Calculated properties

LDA run on KReBr6 (R-3, no. 148) (remark: doubtful: it includes the strain energy of another functional's geometry) finished: formation energy from the elements = -1.10 eV per atom
AM05 run on Pt2P (P4/mmm, no. 123) (remark: doubtful: it includes the strain energy of another functional's geometry) finished: formation energy from the elements = -0.24 eV per atom
r²SCAN run on KNaNb2O6 (Amm2) finished: formation energy from the elements = -2.80 eV per atom
SOGGA run on SmSc2O4Cl (P4/mmm, no. 123) finished: formation energy from the elements = -3.06 eV per atom
optB88-vdW run on La2Pt3Zn3 (Amm2, no. 38) finished: formation energy from the elements = -0.76 eV per atom
PBEsol run on Ta3HgN (Cmcm) finished: formation energy from the elements = -0.47 eV per atom
mBEEF run on Zr2O (P-3m1, no. 164) finished: formation energy from the elements = -1.88 eV per atom
BLYP run on Sc2YAlN4 (Cmm2, no. 35) (remark: doubtful: it includes the strain energy of another functional's geometry) finished: formation energy from the elements = -1.80 eV per atom
SCAN run on CrSbO4 (Cmmm, no. 65) finished: formation energy from the elements = -2.05 eV per atom
rVV10 run on Ni2Se3 (R-3m, no. 166) finished: formation energy from the elements = -0.19 eV per atom
HSE06 run on Co2Ag2Ru3 (Cm, no. 8) (remark: doubtful: it relaxed to a cell whose proportions differ from the given one's by over 8%) finished: formation energy from the elements = 0.29 eV per atom
r²SCAN run on CoNiAs (P4/nmm, no. 129) finished: formation energy from the elements = -0.16 eV per atom
PET-MAD-S 1.6 (machine-learned potential) run on Cd4SeSPo2 (Aem2, no. 39) finished: formation energy from the elements = -0.56 eV per atom
PET-OMat-S (machine-learned potential) run on YPd5Al2 (I4/mmm, no. 139) finished: formation energy from the elements = -0.93 eV per atom
HSE06 run on Sc3Hf2TaRu6 (Cmmm) finished: formation energy from the elements = -0.91 eV per atom
RPA@r²SCAN run on CO2 (P4_2/mnm, no. 136), relaxed from P42/mnm finished: formation energy from the elements = -1.37 eV per atom
PBEsol run on MgCdY6Al4 (P4/mmm) finished: formation energy from the elements = -0.38 eV per atom
PET-MAD-S 1.6 (machine-learned potential) run on SbTeSe4 (C2, no. 5) (remark: doubtful: it includes the strain energy of another functional's geometry) finished: formation energy from the elements = -0.10 eV per atom
PBEsol run on NaMg5 (P6/mmm, no. 191) finished: formation energy from the elements = 0.11 eV per atom
r²SCAN run on TaTiW2Si4C8 (Cm, no. 8) finished: formation energy from the elements = -0.02 eV per atom
HSE06 run on TaCrGe (P-62m, no. 189) finished: formation energy from the elements = 0.02 eV per atom
PET-OMat-S (machine-learned potential) run on Ge6SSe2Te3 (C2/m) finished: formation energy from the elements = -0.12 eV per atom
PBEsol run on BaPb3S4 (Cmmm, no. 65) finished: formation energy from the elements = -0.93 eV per atom
PBEsol run on Ta2MnNi (P4/mmm, no. 123) finished: formation energy from the elements = -0.16 eV per atom